We ran DFT-r2SCAN on Cd3PbTa4O14 (R-3m) and found that its mean atomic volume is 13.1 Å3/atom.
When the (110) surface of RuPdAs (F-43m) (12.1 Å film) is calculated with DFT-HSE06 (remark: doubtful: it includes the strain energy of another functional's geometry), the γ_surf is 1.48 J/m2.
When a (100)-oriented surface of tetragonal NbScSi (No. 139) (5.7-Å-thick slab) is calculated with HISS, the electronic density of states near the Fermi level (within about 0.2 eV) is 0.567 states/eV per atom.
When Si_P (next to 1 Nb and 5 Ta) in monoclinic NbTaP2 (No. 7) (1-in-16 replacement) is calculated with DFT (LDA) (remark: doubtful: it includes the strain energy of another functional's geometry), the energy of substitution is 1.70 eV.
We ran BEEF-vdW on Fe substituting for Si (site 2 of 3) in HP2-SiS2 (P21/c) (1 in 12) (remark: doubtful: it includes the strain energy of another functional's geometry) and found that its energy of substitution is 2.23 eV.
When Nb substituting for Sc (site 2 of 3) in Sc5Ir6Sn (C2/m) (1 in 10) is calculated with DFT-r2SCAN, the energy of substitution is 1.49 eV.
We ran DFT-HSE06 on a (11-20)-oriented surface of rhombohedral ZnCd2BeS4 (No. 160) (3.8-Å-thick slab) and found that its calculated smallest valence-to-conduction band gap at the same k-point is 3.711 eV.
We ran AM05 on neutral Co_S in orthorhombic CoPS (No. 31) (periodic cell with 24 atoms) and found that its total magnetic moment per cell is 1 Bohr magnetons and its largest single-site spin moment (m_max) is 1.161 Bohr magnetons.
We ran DFT-PBEsol on a (111)-oriented surface of cubic Cu2P (No. 225) (12.5-Å-thick slab) and found that its calculated band-gap energy is 0.00 eV.
We ran DFT-HSE06 on Se_Te in orthorhombic AlAgSTe (No. 24) (1-in-8 replacement) (remark: doubtful: it includes the strain energy of another functional's geometry) and found that its energy of substitution is -0.62 eV.
We ran HISS on cubic YB6 (No. 221) and found that its electronic density of states near the Fermi level (within about 0.2 eV) is 0.103 states/eV per atom.
We ran PBEsol+SOC on Al_Mg in D019 YMg3 (1-in-18 replacement) and found that its electronic density of states near the Fermi level (within about 0.4 eV) is 0.731 states/eV per atom.
When monoclinic Zn4SSe3 (No. 8) is calculated with DFT-r2SCAN, the mean atomic volume is 21.9 Å3/atom.
We ran DFT-PBEsol on Sb substituting for Nb in fergusonite LaNbO4 (C2/c) (1 in 4) and found that its energy of substitution is 5.05 eV.
We ran DFT-PBEsol on Ga_Zn (site 2 of 4) in rhombohedral Zn8AuMg3 (No. 160) (3.12% Ga substitution) and found that its electronic density of states near the Fermi level (within about 0.4 eV) is 0.269 states/eV per atom.
We ran optB86b-vdW on Na substituting for W (14-fold site) in W (Pm-3n) (1 in 32) and found that its electronic density of states near the Fermi level (within about 0.4 eV) is 0.484 states/eV per atom.